tetragonal AgInTe2(110)/tetragonal InGaSb2(112) [zincblende (110)], fit 2 / r2SCAN+rVV10 with HSE06 band edges (remark: not checked against measurements) / valence offset (film less substrate): -0.55 eV / conduction offset (film less substrate): 0.14 eV
cubic InSb(110)/hexagonal BN(0001) / r2SCAN+rVV10 with HSE06 band edges / valence offset (film less substrate): 2.21 eV / conduction offset (film less substrate): -3.21 eV
orthorhombic BaBr2(101)/monoclinic HfO2(10-1) / r2SCAN+rVV10 with HSE06 band edges / valence offset (film less substrate): 0.47 eV / conduction offset (film less substrate): 0.00 eV
tetragonal SnO(001)/orthorhombic RuP2(101) / r2SCAN+rVV10 with HSE06 band edges / valence offset (film less substrate): 0.08 eV / conduction offset (film less substrate): -0.72 eV
Fd-3m Ca2Nb2O7(110) on F-43m CdS(110) / r2SCAN+rVV10 with HSE06 band edges / valence offset (film less substrate): 0.35 eV / conduction offset (film less substrate): 1.16 eV
Fm-3m LiBr(110) on Cmcm Sr3Sn2O7(100) / r2SCAN+rVV10 with HSE06 band edges / valence offset (film less substrate): 0.47 eV / conduction offset (film less substrate): 2.47 eV
SiC(110) [F-43m]/cubic LiAlGe(110) / r2SCAN+rVV10 with HSE06 band edges / valence offset (film less substrate): -1.81 eV / conduction offset (film less substrate): 0.09 eV
orthorhombic RuSb2(010)/monoclinic Ba2TiO4(001) / r2SCAN+rVV10 with HSE06 band edges / valence offset (film less substrate): 2.04 eV / conduction offset (film less substrate): -3.20 eV
Pbam Ca2SnO4(101) on Pna21 MgSiN2(100) / r2SCAN+rVV10 with HSE06 band edges / valence offset (film less substrate): -0.98 eV / conduction offset (film less substrate): -2.09 eV
I41/amd YPO4(110) on R-3 CaPtF6(01-12) / r2SCAN+rVV10 with HSE06 band edges / valence offset (film less substrate): 0.08 eV / conduction offset (film less substrate): 3.30 eV
tetragonal Ga2AsP(112) [zincblende (110)]/cubic DyNiSb(110) / r2SCAN+rVV10 with HSE06 band edges (remark: 4f levels left out) / valence offset (film less substrate): -0.40 eV / conduction offset (film less substrate): 0.93 eV
rhombohedral ZnPtF6(01-12)/rhombohedral KLuS2(10-14) / r2SCAN+rVV10 with HSE06 band edges / valence offset (film less substrate): -3.48 eV / conduction offset (film less substrate): -2.49 eV